BiGeF7 [P21, #4] | r²SCAN | average volume per atom: 14.1 Å³/atom
Ca(HF2)2 (calcium hydrogen difluoride) [Fddd, #70] | r²SCAN | average volume per atom: 10.5 Å³/atom
HfS2 (hafnium(IV) sulfide) [R-3m, #166] | r2SCAN+rVV10 | average volume per atom: 22.9 Å³/atom
Ba5P2O2 [Ima2] | r2SCAN+rVV10 | average volume per atom: 30.7 Å³/atom